Calculated properties

| Formula | Case | Theory | N(E) within ~0.2 eV of E<sub>F</sub> [states/eV per atom] | Spin polarization P close to the Fermi level [%] | Maximum atom-resolved spin moment [μB] |
|---|---|---|---|---|---|
| B35 iron monogermanide | (10-10) slab, 7.1-Å-thick slab | PBEsol | 0.852 | -15.86 | 2.087 |